| compound | symmetry | case | theory | remark | result |
|---|---|---|---|---|---|
| bare W(110) | - | reaction MoCl5 → MoCl4* + Cl* at a full inhibitor layer of dichlorodimethylsilane (bound by SiMe2Cl2 → SiC2H6* + 2 Cl*; 2.0 per nm²), 1.48 nm² cell, gas at 10 Pa | transition-state theory on rev-vdW-DF2//r2SCAN+rVV10 | not checked against measurements; an unconfirmed saddle; the inhibitors move aside, over an unknown barrier; with estimated vibrations | log10 of the net turnover frequency in s⁻¹ at 250 °C, neglecting competing reactions 4.1; log10 of the net turnover frequency in s⁻¹ at 400 °C, neglecting competing reactions 4.1; log10 of the net turnover frequency in s⁻¹ at 550 °C, neglecting competing reactions 4.0 |
| dissociation of SiHN(C(CH$_3$)(NCH$_3$))(CH$_3$)* into SiN(C(CH$_3$)(NCH$_3$))(CH$_3$)* and H* on Ru(0001) | - | - | rev-vdW-DF2 | not checked against measurements | reaction energy for separately adsorbed reactants and products -0.16 eV |
| one Cr atom on defect-free freestanding single-layer 1H-WSe$_2$ | - | - | RPBE on r2SCAN+rVV10 geometries | the same calculation in r2SCAN+rVV10 missed its lab check | −ΔE$_{ads}$ at the most stable site, relative to the free atom 0.41 eV; E$_{TS}$ (through-sheet penetration, free atom = 0) 1.87 eV |
| (111)-oriented TiN with O on every N site of the next growth layer and H attached to one of every three such O atoms | - | N atom (in H5N2, which has no bond to the surface; bonded to 3 H and N; donating 2 H bonds to O) of reacted N2H4 (turned into H5N2 (with H from the slab, with no bond to the surface)), adsorption density 1.08 nm⁻² | r2SCAN on r2SCAN+rVV10 geometries | an idealized termination; other products may be lower; a charge-transfer final state, so the main line may lie higher | QTAIM charge of N in the presence of the core hole, including the hole's charge -1.08 e; change in adsorbate Bader electron population from the ground state to the core-hole state (overestimates electron transfer) 0.67 |
| the gas-phase reaction CFCOH → CFCO + H | - | - | RPBE//PBE0-D3(BJ) | - | enthalpy change for the reaction at 298 K 216.7 kJ mol⁻¹ |
| Nb$_4$Cl$_{16}$F$_4$(s) | - | P$\bar{1}$ molecular crystal with 1 formula unit in the primitive unit cell | rev-vdW-DF2 | - | average niobium–chlorine bond length 2.293 Å; average niobium–fluorine bond length 2.095 Å; minimum intermolecular Cl–Cl distance 3.45 Å; closest approach of chlorine and fluorine atoms in different molecules 4.10 Å; closest approach of niobium and chlorine atoms in different molecules 4.37 Å |
| amorphous In-Zn oxide (In:Zn = 1:1) | - | In atom (bonded to 6 O at 2.09 to 2.38 Å), defect-free, quenched sample 2 | HSE06 on r2SCAN geometries | such values missed their lab check, which had only other elements; a learned potential made the glass | ¹¹⁵In NMR quadrupolar coupling parameter C_Q 137 MHz |
| CoCp(CO)2 adsorbed on amorphous Al2O3 with 7.2 OH per nm² | - | coverage 0.90 per nm², intact | rev-vdW-DF2//r2SCAN+rVV10 | not checked against measurements; one small patch, and a learned potential made the glass; the surface is metastable, as it has a lower form | adsorption energy E$_{ads}$ (negative = exothermic) -0.79 eV |
| crystalline NiO | Fm-3m | etch reaction NiO(s) + 2 Hacnac(g) → Ni(acnac)2(g) + H2O(g) (acnac = 4-iminopent-2-en-2-olate) | r2SCAN+rVV10 | - | overall reaction energy per removed atom 0.06 eV |
| (101) surface of α-cristobalite SiO$_2$ with a single-silanol density of 4.9 nm⁻² | - | O atom (in Cl3HfOZn; bonded to Zn and Hf) of the adsorbed product of the step Zn-O-H* + HfCl4 → Zn-O-HfCl3* + HCl (earlier: ZnMe2 binds at O-H and loses Me as CH4, then H2O replaces the grafted group's Me with OH, releasing CH4), adsorption density 0.61 nm⁻² | r2SCAN on r2SCAN+rVV10 geometries | the product may have lower forms | atoms-in-molecules (AIM) charge on O in the ground state -1.17 e; QTAIM charge of O in the presence of the core hole, including the hole's charge -0.70 e; change in adsorbate Bader electron population from the ground state to the core-hole state (overestimates electron transfer) 0.13 |
| gas-phase ion-pair formation e⁻ + BH2(NEt2) → BH2⁻ + NEt2⁺ (rearranged) + e⁻ | - | - | PBE0-D3(BJ)//ωB97X-D3(BJ) | not checked against measurements; a ground state's spin is unsure | thermochemical threshold at 0 K 10.21 eV |
| Rh/Rh(111), single adatom at a B-type step with alternating Rh and Mn edge atoms | - | - | RPBE | the same calculation in r2SCAN+rVV10 missed its lab check on barriers; the adatom is metastable, as it's lower once it enters or rearranges the surface; the added element's arrangement is assumed | activation energy for adatom hopping on the upper terrace 0.189 eV; edge-diffusion activation barrier at the lower step edge (hop mechanism) 0.480 eV; activation energy for hopping down over the step edge, starting at the upper edge 0.786 eV; ΔE$_{ES}$ for the hopping mechanism, E$_{TS}$(descent) − E$_{TS}$(terrace) 0.446 eV; E$_a$ for step descent by exchange (initial state at the upper step edge) 0.064 eV; E$_{ES}$ (exchange), descent saddle relative to terrace saddle -0.276 eV |
| Cu2O(100) with 5.6 bridging OH per nm² (a model of copper's native oxide) | - | tetrakis(dimethylamido)hafnium adsorbed on a full inhibitor layer of bis(dimethylamino)dimethylsilane (bound by SiMe2(NMe2)2 + H* → SiC4H12N* + C2H7N; 1.4 per nm²), less one molecule per cell,, 1.43 nm² cell, gas at 10 Pa | transition-state theory on HSE06-D3(BJ)//r2SCAN+rVV10 | not checked against measurements; with estimated vibrations | base-10 logarithm of the equilibrium fractional coverage of the intact adsorbate at 250 °C, without reactions -3.5 |
| a-InGaZnO$_4$ (cooling rate 270 K/ps) | - | O atom (bonded to 3 In and 1 Zn at 2.05 to 2.34 Å), defect-free quenched configuration #7 | DFT (r2SCAN) | such values missed their lab check; a learned potential made the glass | ¹⁷O NMR quadrupolar coupling parameter C_Q 2.11 MHz; EFG asymmetry parameter η 0.84 |
| zinc-blende GeSi | F$\bar{4}$3m, cubic | Au$_{i}$ defect | DD-RSH-CAM | a lower state may be missing; spin-orbit coupling matters here, and is left out; a less sure level; less sure for a partly filled d or f shell; this method missed its lab check | transition level ε(+/0) measured from the VBM 0.68 eV; donor ionization energy (+/0) 0.33 eV |
| 4H-SiC | P6$_3$mc, hexagonal | Mg$_{Si}$–V$_{C}$ pair, on a hexagonal C lattice site and a quasi-cubic Si lattice site, total spin moment 0 μB in the 0 charge state and 1 μB in the -1 charge state | DFT (r2SCAN) | from an extrapolated curve; such barriers missed their lab check, and real ones can be far lower | classical activation energy for electron capture at charge 0, from the CC diagram 0.10 eV |
| the gas-phase ligand exchange WOCl4 + AlH3 → WH(O)Cl3 + AlH2Cl | - | - | r2SCAN-D4//ωB97X-D3(BJ) | not checked against measurements | molar reaction enthalpy Δ$_r$H at T = 298 K -79.9 kJ mol⁻¹ |
| gaseous Nb(SH)5 | - | name: pentakis(sulfanyl)niobium | binary-encounter-Bethe (BEB) theory on Hartree-Fock orbitals with an ωB97M-V threshold | not checked against measurements; Hartree-Fock's electronic state may differ from DFT's | maximum total ionisation cross section by electron impact 23.4 Å²; energy of the electron-impact ionisation cross-section maximum 64 eV |
| amorphous Si$_3$N$_4$ with 4.3×10¹⁴ cm⁻² NH$_2$ and 4.3×10¹⁴ cm⁻² NH | - | reaction [C2H3O2]* + Ru(tmm)(CO)3 → [C2H3O2]Ru(tmm)(CO)2* + CO (Ru(tmm)(CO)3 = tricarbonyl(trimethylenemethane)ruthenium) at a full inhibitor layer of acetic acid (bound by AcOH + NH2* → C2H3O2* + NH3; 4.3 per nm²), less one molecule per cell,, 1.16 nm² supercell, gas pressure 10 Pa | transition-state theory on optB88-vdW//r2SCAN+rVV10 | not checked against measurements; an unconfirmed saddle; its edge-sharing tetrahedra may be unusually reactive; one patch of a glass that a learned potential made; the slab has a lower form; with estimated vibrations | log10 of the net turnover frequency in s⁻¹ at 150 °C, neglecting competing reactions -10.6; log10 of the net turnover frequency in s⁻¹ at 250 °C, neglecting competing reactions -8.6; log10 of the net turnover frequency in s⁻¹ at 350 °C, neglecting competing reactions -7.2 |
| aluminum arsenide (AlAs) | - | Na$_{i}$ defect | DD-RSH-CAM + a hydrogenic model with r2SCAN's band mass | a lower state may be missing; this method missed its lab check | transition level ε(+/0) measured from the VBM 2.19 eV; donor ionization energy (+/0) 0.04 eV |
| a-InGaZnO (In:Ga:Zn = 4:1:1) | - | O atom (bonded to 4 In; 3.39 Å from the defect) at interstitial H (charge -1; as H on metal; nearest metals In at 1.9 Å, In at 2.0 Å, Ga at 2.8 Å, In at 3.0 Å and In at 3.1 Å) | DFT (r2SCAN) | not checked against measurements; a learned potential made the glass; usually not the lowest form at this charge; without the cell's charged background, about 0.2 eV higher per unit of positive charge; with the core hole its sign may differ | initial-state O 1s core-level shift (CLS) from the mean O binding energy in the defect-free film -0.20 eV; O 1s BE shift (initial state only, same atom, defective minus pristine) -0.10 eV |
| the reaction N2* → 2 N* on Si-terminated C54-TiSi2(111) | - | - | harmonic transition-state theory on RPBE//rev-vdW-DF2 | - | base-10 logarithm of the forward reaction rate constant in s⁻¹ at 200 °C -0.5; base-10 logarithm of the forward reaction rate constant in s⁻¹ at 300 °C 1.6; base-10 logarithm of the forward reaction rate constant in s⁻¹ at 400 °C 3.1; log10 of the reverse reaction rate per site in s⁻¹ at unit coverages and 300 °C -10.4; log10 of the reactive uptake coefficient per gas-surface collision at T = 300 °C -15.0 |
| interstitial O at the MoSi$_2$(110)/TaN(0001) coincidence interface (tetragonal MoSi$_2$, N-terminated WC-type TaN) | - | Γ = 1/0.71 atoms/nm², 4:9 interface supercell, twisted by 0.1°, TaN lattice strained 2.8% and 2.5% | RPBE | the same calculation in r2SCAN missed its lab check; an idealized interface, with no sites tried inside the TaN; the fracture surfaces are metastable | effect of solute on work of separation, per solute atom, Rice-Wang (positive = cohesion-enhancing, negative = embrittling), MoSi$_2$-side fracture surface carrying the solute -0.68 eV |
| nickel silicide (Ni$_2$Si) | Pnma, orthorhombic | (111) surface, outer planes as cut: Ni/Ni/Ni/Ni at depths of 0.0/0.1/0.3/0.4 Å, axes: 5.0 × 3.7 × 7.0 Å | RPBE//rev-vdW-DF2 | not checked against measurements | surface formation energy (at mid-range chemical potentials) 1.91 J/m2 |
| tungsten segregated at the Mo(110)∥Ti(0001) coincidence interface | - | areal solute density 1/1.05 nm⁻², commensurate 15:14 surface cells, θ = 0.4°, ε(Ti) = 1.4%, -0.6% | RPBE | the same calculation in r2SCAN missed its lab check; an idealized interface, with no sites tried inside the Ti; the partner has distorted; a lower, rearranged form isn't counted; the host has moments that may be an artifact | Δ(2γ_int) per solute atom in the Rice-Wang model, solute on the Mo fracture surface (negative = embrittling) 0.31 eV |
| one tin atom on free-standing monolayer 1H-MoS$_2$ with oxygen in place of one sulfur of the upper face | - | - | HSE06+rVV10 on r2SCAN+rVV10 geometries | not checked against measurements; assumes that the spin changes freely | out-of-plane diffusion barrier across the sheet from the top side, from the landing site 5.30 eV; penetration barrier from below, relative to the landing site 5.11 eV |
| reaction AlH2(dmap)* → AlH(dmap)* + H* on Al/Ni-terminated NiAl(110) | - | dmap: 1-dimethylamino-2-propoxide | harmonic transition-state theory on rev-vdW-DF2 | this method missed its lab check on barriers | base-10 logarithm of the forward reaction rate constant in s⁻¹ at 200 °C 11.8; base-10 logarithm of the forward reaction rate constant in s⁻¹ at 300 °C 12.0; base-10 logarithm of the forward reaction rate constant in s⁻¹ at 400 °C 12.1; log10 of the reverse reaction rate per site in s⁻¹ at unit coverages and 300 °C 10.0; log10 of the reactive uptake coefficient per gas-surface collision at T = 300 °C 0.0 |
| SiH$_2$Cl$_2$ on the bare (111) surface of bixbyite In$_2$O$_3$ | - | coverage 0.56 per nm², reacted: split into SiH2Cl (on O) and Cl (on In), 1 Si-Cl bond opened | RPBE-D3//r2SCAN+rVV10 | not checked against measurements; other products may be lower | adsorption energy of the reacted state relative to the gas-phase molecule (negative if exothermic) -2.46 eV |
| gas-phase ligand exchange TiCpCl3 + AlH3 → TiHCpCl2 + AlH2Cl | - | - | ωB97M-V//ωB97X-D3(BJ) | not checked against measurements | molar reaction enthalpy Δ$_r$H at T = 298 K -21.7 kJ mol⁻¹; Gibbs free energy of reaction at 100 °C and 1 bar -23.6 kJ mol⁻¹; Gibbs free energy of reaction at 200 °C and 1 bar -24.1 kJ mol⁻¹; Gibbs free energy of reaction at 300 °C and 1 bar -24.5 kJ mol⁻¹; Gibbs free energy of reaction at 400 °C and 1 bar -25.0 kJ mol⁻¹ |
| hydroxylated m-ZrO$_2$($\bar{1}$11) slab carrying 4.5 bridging OH per nm² | - | reaction O-H* + Hf(NMe2)4 → O-Hf(NMe2)3* + HNMe2 (Hf(NMe2)4 = tetrakis(dimethylamido)hafnium) at a full inhibitor layer of acetic acid (bound by AcOH + OH* → C2H3O2* + H2O; 4.5 per nm²), less one molecule per cell,, A = 1.33 nm² per cell | HSE06-D3(BJ)//r2SCAN+rVV10 | not checked against measurements | ΔE$_{rxn}$ (separated reactants → adsorbed products) -1.52 eV; reaction energy including product desorption, relative to the separated reactants -2.04 eV |
| bimolecular gas-phase exchange NbBr$_5$ + Al(CH$_3$)$_3$ → Nb(CH$_3$)Br$_4$ + Al(CH$_3$)$_2$Br | - | - | transition-state theory with Eckart tunneling on PBE0-D3(BJ)//ωB97X-D3(BJ) | not checked against measurements; one step's saddle wasn't found in DFT; overstated, as the saddle lies below the reactants | log10 of the bimolecular rate constant in cm³/(molecule·s) at 100 °C (high-pressure limit) -9.6; log10 of the bimolecular rate constant in cm³/(molecule·s) at 200 °C (high-pressure limit) -10.2; log10 of the bimolecular rate constant in cm³/(molecule·s) at 300 °C (high-pressure limit) -11.0; log10 of the bimolecular rate constant in cm³/(molecule·s) at 400 °C (high-pressure limit) -11.6 |
| surface reaction HCN_ads → CN_ads + H_ads on HfN(100), Hf/N termination | - | - | RPBE//rev-vdW-DF2 | the program warned about an electronic state | transition-state energy relative to the adsorbed reactant 0.86 eV |